{"compound": "NaLiPbSnBi6", "space_group": "P3m1", "method": "r²SCAN+rVV10", "net moment [μB per atom]": 0.00}
{"compound": "AuAlTe2", "space_group": "I-42d", "method": "r²SCAN+rVV10", "net moment [μB per atom]": 0.00}